DFT results

crystal & space group & functional & computed absorption onset relative to the band gap [eV] & photon energy at which the direct absorption coefficient reaches 10 μm⁻¹ [eV] & α$_{dir}$(589 nm) [per μm] & maximum theoretical PV efficiency for a 0.5-micrometer-thick absorber (direct absorption only) [%] \\
\hline
NbHTeS & R3m, No. 160 & r2SCAN+rVV10 shifted to the HSE06 gap & 0.55 & 2.68 & 0.00 & 12.8 \\
Sr11Os4O24 & C2/c & r2SCAN shifted to the HSE06 gap & 0.05 & 1.50 & 2.3 & 30.5 \\
AgNaS$_{5}$ & P2/c, No. 13 & r2SCAN+rVV10 shifted to the HSE06 gap & 0.09 & 3.44 & 0.00 & 13.7 \\
ordered Bi$_{2}$Te$_{1.5}$Se$_{1.5}$ & Cm, No. 8 & r2SCAN+rVV10 shifted to the HSE06 gap & 0.44 & 1.62 & 41 & 16.4 \\